Computed values

| compound | case | theory | remark | result |
|---|---|---|---|---|
| gaseous Ph | name: phenyl radical | G0W0@ωB97X-D3(BJ)//ωB97X-D3(BJ) | not checked against measurements | vertical ionization energy from occupied level 7 (counted from the HOMO, degenerate levels as one) 13.8 eV; vertical ionization energy from occupied level 8 (counted from the HOMO, degenerate levels as one) 14.9 eV; vertical ionization energy from occupied level 9 (counted from the HOMO, degenerate levels as one) 15.4 eV; vertical ionization energy from occupied level 10 (counted from the HOMO, degenerate levels as one) 15.7 eV; vertical ionization energy from occupied level 11 (counted from the HOMO, degenerate levels as one) 17.4 eV; vertical ionization energy from occupied level 12 (counted from the HOMO, degenerate levels as one) 19.4 eV |
| the aqueous oxidation of the Ge-Ge bond of GeH3-GeH3 (a cluster model of germanium) by peracetic acid with HF | 3 further explicit waters, etchant at 1 mol/L, its parts already together, one-step oxidation | ωB97M-V/SMD//B3LYP-D4 | this method missed its lab check | Gibbs free energy of the reactant complex relative to the separated reactants at 25 °C 27.0 kJ/mol; G(product complex) − G(separated reactants) at 25 °C -341.3 kJ/mol |